| compound | space group | functional | avg. NN distance at the Br site (6 neighbors) [Å] |
|---|---|---|---|
| Na4GaBr5 | C2/m | HSE | 3.038 |